Simulation summary

a-InGaZnO4 (cooled at 270 K/ps) with interstitial O, at a site where it rests at charge 0 as a peroxide ion, with O bonded to Zn at 1.94 Å, Zn at 1.98 Å, and O bonded to Zn at 1.93 Å, In at 2.15 Å, Fermi level at the conduction band minimum, against ½O2 by DD-PBE0 (remark: a learned potential made the glass; not checked against measurements, and a related check on crystals missed; a single hole may be bound too weakly; one site in one model) → formation energy (charge -1) -0.01 eV